Computed values

At the r²SCAN level, an O atom (neighbours Zn at 1.88 Å (which has 3 O), Zn at 1.98 Å (4 O), Zn at 2.05 Å (4 O), Zn at 2.12 Å (4 O); 2.34 Å from the defect) at an O vacancy (charge +2; the missing O was bonded to 2 In and 2 Zn; nearest metals Zn at 2.2 Å, In at 2.3 Å, In at 2.4 Å, Zn at 2.5 Å and Zn at 3.4 Å) in amorphous InGaZnO4 (remark: not checked against measurements; a learned potential made the glass; without the cell's charged background, about 0.2 eV higher per unit of positive charge; with the core hole its sign may differ) shows a ΔEB(O 1s, initial state) with respect to the pristine-film O average of 0.47 eV and an O 1s binding energy shift in the initial-state approximation, relative to the same atom without the defect of 0.72 eV.
According to r²SCAN, an O atom (bonded to 2 In and 1 Ga; 3.32 Å from the defect) at interstitial H (charge +1; as a hydroxyl; nearest metals Zn at 2.4 Å, In at 2.5 Å, Ga at 2.6 Å, Ga at 2.9 Å and In at 2.9 Å) in amorphous In-Ga-Zn oxide (In:Ga:Zn = 3:1:2) (remark: not checked against measurements; a learned potential made the glass; includes a lasting rearrangement of the glass; without the cell's charged background, about 0.2 eV higher per unit of positive charge; with the core hole its sign may differ) has a ΔEB(O 1s, initial state) with respect to the pristine-film O average of -0.23 eV and an O 1s binding energy shift in the initial-state approximation, relative to the same atom without the defect of 0.01 eV.
At the r²SCAN level, an O atom (bonded to 1 In and 3 Zn; 3.10 Å from the defect) at interstitial H (charge -1; as a hydroxyl; nearest metals Zn at 2.4 Å, Zn at 2.6 Å, Zn at 2.7 Å, Zn at 2.7 Å and Zn at 2.9 Å) in amorphous In-Zn mixed oxide with a molar In-to-Zn ratio of 1:1 (remark: not checked against measurements; a learned potential made the glass; it may ionize in a larger cell; metals trap two of the electrons, and in HSE06 such forms are almost never as stable as charge +1; includes a lasting rearrangement of the glass; without the cell's charged background, about 0.2 eV higher per unit of positive charge; with the core hole its sign may differ) shows a ΔEB(O 1s, initial state) with respect to the pristine-film O average of 0.27 eV and an O 1s binding energy shift in the initial-state approximation, relative to the same atom without the defect of 0.01 eV.
At the r²SCAN level, an O atom (bonded to 1 In, 1 Ga and 1 Zn; to 2 In, 1 Ga and 1 Zn without the defect; 2.92 Å from the defect) at an O vacancy holding one H (charge -1; as H on metal; the missing O was bonded to 1 In and 2 Ga; nearest metals In at 1.6 Å, Ga at 1.7 Å, Ga at 2.0 Å, Zn at 3.4 Å and In at 3.8 Å) in a-In–Ga–Zn–O with cation ratio In:Ga:Zn = 1:2:1 (remark: not checked against measurements; a learned potential made the glass; metals trap two of the electrons, and in HSE06 such forms are almost never as stable as charge +1; without the cell's charged background, about 0.2 eV higher per unit of positive charge; with the core hole its sign may differ) shows a ΔEB(O 1s, initial state) with respect to the pristine-film O average of 0.15 eV and an O 1s binding energy shift in the initial-state approximation, relative to the same atom without the defect of -0.26 eV.